Computed values

## zinc-blende InP (space group F$\bar{4}$3m), P$_{\mathrm{i}}$ center, charge state +1, Cs symmetry
RPBE at r2SCAN's lattice results
average distance between the defect P atom and 2 neighboring P atoms (64-site supercell, single k-point): 2.230 Å

## rutile SnO$_{2}$ (space group P4$_{2}$/mnm), Mn$_{\mathrm{Sn}}$ center, charge +1, spin 2, about C2v symmetry, nucleus: Sn with 6 O at 2.05 to 2.11 Å, 3.59 Å from the atom with the most spin, mean of 2 alike
hybrid DFT (HSE06) results
remark: the isotropic part lacks core polarization
a$_{iso}$(¹¹⁹Sn): -15.8 MHz
¹¹⁹Sn dipolar hyperfine coupling T (A∥ = a$_{iso}$ + 2T): -0.95 MHz

## Si(100)-(2×1), with one Cl on each dimer atom, surface Si atom (bonded to 3 Si, and to N of the adsorbate; 1.9 Å below the adsorbate-free surface's top heavy atom) beside reacted tBuNH2 (bonded to the surface, from which Cl came loose), coverage 0.85 per nm²
r2SCAN+rVV10 results
remark: other products may be lower
shortest Si-Si bond distance: 2.37 Å
longest Si–Si bond: 2.43 Å
interatomic distance of the Si-N bond (substrate to adsorbate): 1.90 Å

## head-to-tail 90° domain wall on the (011) plane in Pca21 Hf$_{0.5}$Zr$_{0.5}$O$_{2}$, a twin that exchanges b and c, by the operation (a,c,-b), cations ordered in planes that alternate along a
DFT (PBEsol) results
remark: not checked against measurements
DW energy: 563.4 mJ/m²
barrier for the whole wall to move one step, with oxygen staying in its cation tetrahedron: 95.3 mJ/m²
change in polarization across the wall, with oxygen staying in its cation tetrahedron: 77.2 μC/cm²

## CH$_{4}$* on rutile GeO$_{2}$(110) fluorinated with 5.6 on-top and 5.6 bridging F per nm², adsorbed without dissociation, 0.93/nm²
rev-vdW-DF2//r2SCAN+rVV10 results
remark: not checked against measurements; depends on the slab's thickness
adsorption energy E$_{ads}$ (negative = exothermic): -0.13 eV

## amorphous Ga-Zn mixed oxide with a molar Ga-to-Zn ratio of 5:1, Ga atom (with a share of the trapped electrons; neighbours O at 1.88, 1.89 and 1.90 Å; nearest metal Ga at 2.51 Å; 2.52 Å from the defect) at interstitial H (charge -1; as a hydroxyl; nearest metals Zn at 2.5 Å, Ga at 2.5 Å, Ga at 2.5 Å, Ga at 2.6 Å and Ga at 2.8 Å)
LAK on r2SCAN geometries results
remark: such values missed their lab check; a learned potential made the glass; metals trap two of the electrons; includes a lasting rearrangement of the glass
⁷¹Ga NMR quadrupolar coupling parameter C_Q: -24.0 MHz
η (EFG): 0.21

## gaseous CrCpF, name: (cyclopentadienyl)fluorochromium
binary-encounter-Bethe (BEB) theory on G0W0 levels//ωB97X-D3(BJ) results
remark: not checked against measurements
maximum total EI cross section: 16.6 Å²
electron energy at which the ionization cross section peaks: 83 eV

## amorphous multicomponent oxide with In, Ga and Zn cations in a mole ratio of 5:1:6, Zn atom (bonded to 4 O; 2.63 Å from the defect) at interstitial H (charge -1; as a hydroxyl; nearest metals Zn at 2.6 Å, In at 2.7 Å, Ga at 2.8 Å, Zn at 2.8 Å and In at 2.8 Å)
DFT (r2SCAN) results
remark: such values missed their lab check; a learned potential made the glass; it may ionize in a larger cell; metals trap two of the electrons, and in HSE06 such forms are almost never as stable as charge +1
zinc-67 quadrupolar coupling C_Q: 16.8 MHz
η (EFG): 0.77